Simulation summary

1. ZnInGaO₄ (space group No. 160), Be substituting for In (Be_In), ordered approximant, charge state q = -1, with Be off-centering: r2SCAN Be displacement from the ideal lattice site 0.82 angstrom